{"compound": "rhombohedral HfP2S6", "space_group": "R3", "method": "r2SCAN+rVV10 and r2SCAN", "elastic constant C15 [GPa]": 2.5}
{"compound": "orthorhombic Cu2ZnSiTe2S2", "space_group": "Fmm2", "method": "r2SCAN", "elastic constant C11 [GPa]": 106, "elastic constant C12 [GPa]": 29.1, "elastic constant C13 [GPa]": 54.6, "elastic constant C22 [GPa]": 131, "elastic constant C23 [GPa]": 51.9, "elastic constant C33 [GPa]": 94.6}
{"compound": "CaLaPS", "space_group": "R3m", "method": "r2SCAN+rVV10 and r2SCAN", "elastic constant C11 [GPa]": 123, "elastic constant C12 [GPa]": 36.4, "elastic constant C13 [GPa]": 41.9, "elastic constant C33 [GPa]": 103, "elastic constant C44 [GPa]": 47.6, "elastic constant C14 [GPa]": 9.8}
{"compound": "wurtzite-derived Mg2SbN3", "method": "r2SCAN", "elastic constant C44 [GPa]": 68.3, "elastic constant C55 [GPa]": 66.0, "elastic constant C66 [GPa]": 63.1}
{"compound": "tetragonal CaCu2SiSe4", "space_group": "I-42m", "method": "r2SCAN", "elastic constant C11 [GPa]": 89.7, "elastic constant C12 [GPa]": 61.8, "elastic constant C13 [GPa]": 51.4, "elastic constant C33 [GPa]": 48.5, "elastic constant C44 [GPa]": 20.6, "elastic constant C66 [GPa]": 10.1}
{"compound": "monoclinic Y2Ag2Te3S", "space_group": "Cm", "method": "r2SCAN+rVV10 and r2SCAN", "elastic constant C11 [GPa]": 104, "elastic constant C12 [GPa]": 20.7, "elastic constant C13 [GPa]": 38.0, "elastic constant C22 [GPa]": 96.4, "elastic constant C23 [GPa]": 45.4, "elastic constant C33 [GPa]": 72.8}
{"compound": "Ca2CdP2", "space_group": "Cmc21", "method": "r2SCAN", "elastic constant C44 [GPa]": 33.0, "elastic constant C55 [GPa]": 41.1, "elastic constant C66 [GPa]": 39.3}
{"compound": "orthorhombic BaSi6ON8", "space_group": "Imm2", "method": "r2SCAN", "elastic constant C44 [GPa]": 74.7, "elastic constant C55 [GPa]": 139, "elastic constant C66 [GPa]": 96.5}
{"compound": "monoclinic AgScP2O7", "space_group": "C2", "method": "r2SCAN", "elastic constant C46 [GPa]": 18.3}